{"compound": "gas-phase dissociative electron attachment e⁻ + BMeBr → BBr⁻ + CH3", "method": "B2GP-PLYP-D3(BJ)//ωB97X-D3(BJ)", "remark": "not checked against measurements", "thermochemical threshold energy at 0 K [eV]": 2.70}
{"compound": "interstitial boron at the Σ = 9 (221)[1-10] symmetrical tilt grain boundary in RuAl with the CsCl structure", "system": "one solute atom per 0.80 nm²", "method": "r2SCAN", "remark": "not checked against measurements", "Rice-Wang change in the work of separation per solute atom (negative if embrittling) (solute at its most stable site on either fracture surface) [eV]": 0.21, "change in the work of separation per area (solute at its most stable site on either fracture surface) [J/m²]": 0.04, "free-surface segregation energy from an interstitial site in bulk RuAl (negative if bound) (solute at its most stable site on either fracture surface) [eV]": -1.57}
{"compound": "MeNH2 adsorbed on hydroxylated monoclinic HfO2(-111), with 2.3 terminal OH and 2.3 bridging OH per nm²", "system": "coverage 0.76 per nm², intact", "method": "ωB97M-V//r2SCAN+rVV10", "remark": "not checked against measurements", "adsorption energy (negative if bound) [eV]": -1.63}
{"compound": "gaseous BCl(NH3)", "system": "name: amminechloroboron", "method": "CCSD(T)//ωB97X-D3(BJ)", "remark": "not checked against measurements", "vertical ionization energy [eV]": 7.30, "adiabatic ionization energy [eV]": 6.67}